DFT results

rev-vdW-DF2 predicts that an ordered monolayer of the silanetriol C11H26O4Si (O-H* + R-Si(OH)3 → O-Si(OH)2R* + H2O, R = 11-hydroxyundecyl) on (0001)-oriented α-Al2O3 with a hydroxylated surface (15.3 bridging OH sites/nm²) (molecular coverage 5.11 nm⁻², 1 per periodic cell) (remark: this kind of calculation missed its lab check; such tilts were far too large; the silanes aren't cross-linked) has a chain tilt angle from the surface normal of 13 deg.